Task: estimate the GGA-PBEsol result for rhombohedral Cs5CuBi2 (space group R-3m).
Answer: hole mass (harmonic mean over directions) 0.745 m_e, shear modulus (Hill average) 4.33 GPa, Young's modulus (Hill average) 11.70 GPa, elastic constant C11 23.96 GPa, elastic constant C12 10.53 GPa and elastic constant C13 4.13 GPa